Calculated properties

Crystal & Symmetry & System & Functional & Remark & Result \\
\hline
tantalum mononitride (TaN) & P-62m & V_Ta–He complex, minimum-energy Ta position, He coordination: 6 N + 2 Ta & PBEsol on rescaled r2SCAN geometries & not checked against measurements & interstitial He–vacancy binding energy without zero-point correction (positive = attractive) 3.88 eV; Eb(He–vacancy) for interstitial He (positive = bound, incl. r²SCAN ZPE) 3.96 eV \\
tetragonal strontium titanium oxide & I4/mcm & nickel at the titanium position (Ni_Ti), charge -1, spin 1/2, about C1 symmetry, nucleus: O with 1 Ni at 1.90 Å, 1 Ti at 1.99 Å and 4 Sr at 2.65 to 2.77 Å, 1.9 Å from the atom with the most spin & HSE06 hybrid DFT & some of the distortion may be the host's own & ¹⁷O principal hyperfine coupling constant (smallest in magnitude) -1.09 MHz; ¹⁷O A-tensor eigenvalue of intermediate magnitude -12.8 MHz; largest-magnitude principal value of the ¹⁷O hyperfine tensor -13.1 MHz; core-polarization contribution to the ¹⁷O isotropic hyperfine coupling constant -4.72 MHz \\
hexagonal lanthanum(III) oxide & P-3m1 & nitrogen at the oxygen position paired with strontium at the lanthanum position (N_O–Sr_La), charge +3, spin 1/2, on the O site with 4 La at a mean 2.39 Å, about C1 symmetry, nucleus: La with 6 O at 2.34 to 2.64 Å and 1 N at 3.29 Å, 3.29 Å from the atom with the most spin & PBEsol on HSE06 geometries & the isotropic part lacks core polarization & A_iso(¹³⁹La) 10.7 MHz; b(¹³⁹La) (A∥ = a_iso + 2b) 2.09 MHz \\
Rh self-diffusion along the coincidence interface of Rh(111) with N-terminated wurtzite AlN(000-1) & - & 4:3 surface unit cells, twist angle 30°, in-plane strain in AlN of -0.1% and -0.1% & RPBE & the same calculation in r2SCAN missed its lab check; an idealized interface; may depend on the cell's width & Rh self-interstitial migration energy along [-101] 0.04 eV; Rh self-interstitial migration energy along [1-21] 0.04 eV \\
amorphous oxide of Ga and Zn in the atomic ratio 5:1 & - & O atom (bonded to 3 Ga; 2.79 Å from the defect) at interstitial H (charge -1; as a hydroxyl; nearest metals Zn at 2.2 Å, Ga at 2.6 Å, Ga at 2.7 Å, Ga at 2.8 Å and Ga at 2.9 Å) & HSE06 on r2SCAN geometries & such values missed their lab check; a learned potential made the glass; metals trap two of the electrons; includes a lasting rearrangement of the glass & nuclear quadrupole coupling constant C_Q of ¹⁷O 4.86 MHz \\
reaction C6H6* → CHCHCHCHCHCH* on Rh(100) & - & - & harmonic transition-state theory on optB88-vdW//rev-vdW-DF2 & the same calculation in rev-vdW-DF2 missed its lab check on barriers & log10 k_fwd (s⁻¹) at 200 °C -4.1; log10 k_fwd (s⁻¹) at 300 °C -1.2; log10 k_fwd (s⁻¹) at 400 °C 0.9; log10 of the reverse rate coefficient in s⁻¹ at 300 °C 5.6; log10 of the reactive sticking coefficient at 300 °C 0.0 \\
SiGe:Cd (F-43m, N_Cd = 7.3×10²⁰ cm⁻³, 3.12% of Si sites) & - & ordered alloy supercell, periodic charge-neutral doping, pristine r2SCAN lattice constants, SOC not included & TASK on r2SCAN geometries & not checked against measurements; its carriers are neither clearly free nor bound; the valence band edge is ill-defined & calculated average energy above Ev of the dopant-induced gap band in the majority-spin channel 0.10 eV; calculated E_bottom(in-gap impurity band, majority spin) − EV -0.09 eV; calculated upper edge of the majority-spin impurity band in the gap, measured from the valence band maximum 0.37 eV; occupancy of the majority-spin in-gap impurity band 36 %; projection of the spin-up (majority) in-gap impurity band onto the Cd atom 11 %; in-gap IB weight on the NN atoms of Cd (majority spin, ↑) 29 % \\
pristine MgO(100) & - & band of the rock of CH3 bonded to Si (mixed with the antisymmetric Si-C stretch of CH3 bonded to Si; the 3rd highest in wavenumber of 3 such; one mode per cell) at the reacting site after the step SiMe3(NMe2) → SiMe3* + NMe2*, supercell cross-section 1.4 nm² & r2SCAN+rVV10 & not checked against measurements; the product may have lower forms & IR intensity per cell with the field normal to the surface 0.0 km/mol \\